compound, space group, method, remark, result
Ag3CsSe2, C2/m, HSE06 hybrid DFT, -, calculated least direct gap 0.97 eV
ordered Sc2Te2.5Se0.5, C2/m, HSE06 hybrid DFT, -, calculated band gap 0.54 eV
BaSn3S4, P21/m, G0W0 with the Wannier-Mott model (from r2SCAN), with the binding by the Wannier-Mott model, calculated optical gap by G0W0 and the Bethe-Salpeter equation 1.72 eV; energy of the lowest direct exciton by G0W0 and the Bethe-Salpeter equation 1.72 eV
B2 MgDy(210), -, r2SCAN meta-GGA, -, work function 3.27 eV
sulvanite copper niobium sulfide, -, HSE06 hybrid DFT, -, calculated band gap 2.63 eV
VLiF3, R3c, derived from the RPA on the spins' coupling (on r2SCAN+U's orbitals), too small to rank the orders, lead of the best antiparallel order over parallel spins by the RPA 0.4 meV per magnetic atom
SnCoY, Pnma, r2SCAN meta-GGA, -, magnetisation 0.00 T; size of the spin polarisation at Fermi level 0.00 %; lead of parallel spins over the best other order -55 meV per magnetic atom
Ni3Ti5, P4/mmm, r2SCAN+rVV10, -, formation energy -0.28 eV/atom